{"formula": "HfSiC2", "sg": "P3m1", "xc": "SevenNet-0 (machine-learned potential)", "elastic stiffness c44 [GPa]": 37.09, "Poisson's ratio from the Hill-averaged bulk and shear moduli": 0.358, "isotropic aggregate VP [km s⁻¹]": 6.114, "transverse wave speed cT in a polycrystalline solid [km s⁻¹]": 2.876, "θD^el [K]": 410.1}